Computed values

* titanium dioxide(B) in #12, (110)-oriented surface, 10.7 Å film: HSEsol electron affinity 4.2 eV [observed: TiO2 (phase not stated): electron affinity 4.8 eV (single crystal, (110) face, derived from measured work function minus bulk Fermi level depth, UPS and conductivity)]
* Mg2ZnO3 in Immm, Cl substituting for O (site 1 of 2), 1 in 15: PBEsol substitution energy 5.4 eV
* monoclinic Co3Ni2Si10 in #12, neutral vacant Si site (Va_Si) (site 3 of 5), 45-atom cell, from the pure elements: PBEsol formation energy 1.8 eV
* monoclinic NbMo2S3Se3 in #8, 2D sheet, 1 layer: LDA (remark: doubtful: it includes the strain energy of another functional's geometry) formation energy -0.9 eV/atom